DFT results

- amorphous Ta2O5 surface bearing 4.7 OH groups per nm², reaction O-H* + Hf(OtBu)4 → O-Hf(OtBu)3* + tBuOH (Hf(OtBu)4 = tetrakis(tert-butoxo)hafnium), slab cell with a surface area of 1.27 nm²: ωB97M-V//r²SCAN+rVV10 (remark: r2SCAN+rVV10 missed its lab check on barriers; a higher saddle may lie on the way; a lower path may exist; crowded by its periodic images; one patch of a glass that a learned potential made; the slab has a lower form) ΔE‡ (from the adsorbed state) 0.30 eV, apparent barrier (transition state vs. separated reactants) -2.28 eV